Simulation summary

| crystal | space group | case | theory | mean NN distance [angstrom] | vertical height h between the lowest and highest atoms [angstrom] | a-axis length [angstrom] | b-axis lattice constant [angstrom] |
|---|---|---|---|---|---|---|---|
| BrCoS | C2/m | two-dimensional structure, 1 ML | r²SCAN+rVV10 | 2.280 | 2.868 | 3.322 | 5.973 |